Simulation summary

At the HSE06 level, LiCa2AuP2 (space group P-6m2) shows a calculated Eg of 0.37 eV. According to r²SCAN+rVV10, Cs7Ag2Cl10 (space group I-4m2) (remark: the magnetic order is undecided) has a largest atom-resolved magnetic moment of 0.14 Bohr magnetons, a μ_0M_s of 0.01 T, an abs(P(EF)) of 28 % and an energy of the lowest non-ferromagnetic order relative to the ferromagnetic state of 0.0 meV per magnetic atom. At the r²SCAN+U+rVV10 level, manganese(III) phosphate (MnPO4) (space group P21/c) shows a volume of 13.5 Å³/atom. According to r2SCAN, Sc4Fe2PdHg (space group R-3m) has a largest atom-resolved magnetic moment of 1.99 Bohr magnetons, a μ_0M_s of 0.00 T, an abs(P(EF)) of 0.0 % and an energy of the lowest non-ferromagnetic order relative to the ferromagnetic state of -8 meV per magnetic atom. According to r2SCAN, Li3Ni2In3 (space group I-42d) has a ρ of 6.48 g/cc, an energy relative to competing phases of 38 meV per atom, an E_coh of 2.91 eV/atom and a density of states at the Fermi level of 0.37 per eV per atom. At the r²SCAN+rVV10 level, Ge2SiO6 (space group P42/mnm) shows a modulus of rigidity of 172 GPa and a Young's modulus of elasticity of 427 GPa. At the r2SCAN level, Li4NiFe3O8 (space group P2/m) shows a calculated Eg of 0.53 eV. According to HSE06, RaHfF6 (space group R-3) has a calculated Eg of 9.63 eV. According to r²SCAN+rVV10, ordered Mg0.75Zn0.25Se (space group P-43m) has a volume of 25.1 Å³/atom. According to PBE, NiFeGaO4 (space group Imma) has a ρ of 5.64 g/cc, an energy relative to competing phases of 22 meV per atom and an E_coh of 4.87 eV/atom. At the HSE06 level, post-aragonite barium carbonate shows a calculated minimum vertical gap between the valence and conduction bands of 6.60 eV. At the r²SCAN+rVV10 level, RbMoNS2 (space group Cmcm) shows a calculated Eg of 0.87 eV. At the r2SCAN level, BaAlNpN3 (space group Cmcm) shows an enthalpy of formation of -1.29 eV/atom. According to r2SCAN, Sc2Pt3Zn (space group Cmmm) has a ρ of 12.59 g/cc, an energy relative to competing phases of 63 meV per atom, an E_coh of 5.50 eV/atom and a density of states at the Fermi level of 0.39 per eV per atom. According to r²SCAN+rVV10, K2TcBr6 (space group P4/mnc) has an enthalpy of formation of -1.27 eV/atom. At the PBE level, Ti3SnN (space group Pm-3m) shows a volume of 14.9 Å³/atom.